Computed values

formula, symmetry, system, functional, remark, average electron effective mass [m0]
monoclinic BiSe₂, "C2/m, No. 12", -3.6% uniaxial strain along [010], rev-vdW-DF2, -, 0.20
K2Fe2AlGaH12, C2, -, r2SCAN, -, 1.37
kesterite Ag₂ZnSiS₄, -, -1.5% biaxial strain in the (001) plane, PBEsol, -, 0.19
Sn3Si3N8, C2, -, LDA, -, 0.29
monoclinic ordered Cd₀.₅Hg₀.₂₅Zn₀.₂₅S, "Pm, No. 6", +1.5% biaxial strain in the (001) plane, LDA, -, 0.10
monoclinic AlBiO₃, "C2/m, No. 12", "+2% biaxial strain in the (001) plane, other dimensions held", r2SCAN+D3(BJ), -, 0.74
monoclinic Sr₃Ga₂As₄, "C2/c, No. 15", -0.8% biaxial strain in the (100) plane, r2SCAN, -, 0.33
thiourea (CH4N2S), Pnma, at 8 GPa, vdW-DF, -, 1.19
orthorhombic SiH₃BrClF, "Pnma, No. 62", -, r2SCAN+D3(BJ), doubtful, 3.54
orthorhombic ordered In₀.₅Ga₀.₅P₀.₅As₀.₅, "Pmm2, No. 25", -, PBEsol, doubtful: the gap is so narrow that the bands may be inverted, 0.03
Li2ZnSiTe4, I-4, -, TASK, -, 0.77
SbAlBr6, C2/m, -, r2SCAN+rVV10, -, 2.29
rhombohedral ordered Cd₀.₂Hg₀.₄Zn₀.₄Se, "R3m, No. 160", -, r2SCAN+D3(BJ), doubtful: the gap is so narrow that the bands may be inverted, 0.04
orthorhombic BaPbZr₂O₆, "Amm2, No. 38", -, PBEsol+U, doubtful, 0.67
Ruddlesden-Popper Sr₂SnO₄, "I4/mmm, No. 139", at 3 GPa, PBEsol, -, 0.35
tetragonal LiHgPS₄, "I-4, No. 82", -, BEEF-vdW, -, 0.51